Simulation summary

With rev-vdW-DF2, we obtain for the CuIrPdTi (110) surface (F4̄3m, No. 216) (10.7 Å thick) (remark: doubtful: it includes the strain energy of another functional's geometry) a surface formation energy of 2.17 J m-2.
With HSE12s, we obtain for the Ni₉Ti₂Zr (0001) surface (R3̄m, No. 166) (6.2 Å thick) an electron work function of 4.82 eV.
With HSE06, we obtain for Ni substituting for Au in AuGa (Pnma) (1 in 16) a D(E) averaged from about 0.4 eV below to about 0.4 eV above E_F of 0.217 states/eV per atom.
Calculations on GaSc₂Sn₃ (I4₁/amd, No. 141) with GGA-PBEsol yield a bulk elastic modulus of 74 GPa.